PBEsol gives CoSb2 [Pa-3] a volume of 19.6 Å³/atom.